First-principles data

formula	space group	case	method	remark	result
hexagonal cadmium telluride	-	Te_Cd^×, 36-atom cell, Te-rich	PET-MAD-S 1.6 (machine-learned potential)	-	formation energy 1.59 eV
C5Si2Ta2Ti	P3m1	-	TM	-	DOS within ~0.4 eV of E_F 0.334 states/eV per atom
Al5BGaGeN8	Fmm2	far pair	HSE06	-	calculated widest gap in the density of states around E_F 2.183 eV; calculated E_gap (HOMO-LUMO) 0.801 eV
Fe5WSi4	P4/mmm	-	MS-B86bl	doubtful: it includes the strain energy of another functional's geometry	formation energy from the elements -0.39 eV atom⁻¹
Cu2GeNi2SiZn4	P2/m	-	r2SCAN+rVV10	-	formation energy from the elements -0.16 eV atom⁻¹
Mg4Au3Cu	R-3m	(11-20) surface, 4.6 Å film	PBEsol	-	electron work function 3.77 eV
LaRhCuZn	R3m	(11-20) surface, 6.4 Å film	MACE-MPA-0 (machine-learned potential)	-	γ_surf 1.00 J/m²
Ag2Cl6NaSc	R3	-	CAM-B3LYP	-	calculated widest gap in the density of states around E_F 7.646 eV; calculated E_gap (HOMO-LUMO) 7.646 eV
LaRuPdSi2	I-4m2	-	r2SCAN	-	a-axis lattice constant 4.143 Å; lattice constant c 10.41 Å; crystal density 7.480 g/cc; average nearest-neighbour interatomic distance 2.588 Å; minimum distance between any two atoms 2.430 Å
copper(I) tetracyanoborate	P-43m	Nb_Cu, 1 in 4	rMS-RPBEl	doubtful: it includes the strain energy of another functional's geometry	substitution energy 1.17 eV
KTlSe3	Cmc21	(110) surface, 6.0 Å film	WC	-	electron affinity χ 2.58 eV
Cs2F12La2PbSn	P3	-	r2SCAN	-	mixing energy relative to CsLaPbF6 and CsLaSnF6 in the P321 structure 1.590 meV atom⁻¹